Calculations on YH₂F (P4/mmm) (pressurized to 6 GPa) with vdW-DF-C09 yield a theoretical lowest direct bandgap of 2.141 eV.